Simulation summary

monoclinic Fr$_3$Rb$_2$Br$_5$ in C2/m / r2SCAN+rVV10 / density of states effective mass for electrons: 0.35 m₀ / 300 K effective density of conduction-band states N$_C$: 5.2e+18 cm⁻³ / energy offset of the second conduction band from the first: 1.37 eV / effective mass of holes: 7.2 m₀ / hole DOS effective mass: 17 m₀ / effective density of states at the valence band edge at 300 K: 1.8e+21 cm⁻³
cubic Sr$_2$FeAlO$_6$ in Fm$\bar{3}$m / r2SCAN+U / average net Bader charge per Sr atom: 1.62 e / average net Bader charge per Fe atom: 2.01 e / average net Bader charge per Al atom: 2.59 e / average net Bader charge per O atom: -1.31 e